{"formula": "bare Cu(111) versus amorphous HfO2 with 6.7 OH per nm²", "case": "initial uptake of MoO2Cl2 after the inhibitor (dimethylamino)trimethylsilane (100 Pa; a full layer wherever it stays), precursor at 10 Pa", "xc": "transition-state theory on r2SCAN+rVV10 (no better than guessing on published processes)", "remark": "this method missed its lab check on sticking probabilities; first steps on ideal surfaces, not a film's selectivity; one patch of a glass that a learned potential made; this approach missed its lab check on selectivity", "log10 of the Cu(111)/HfO2 uptake rate ratio at 250 °C": 1.9}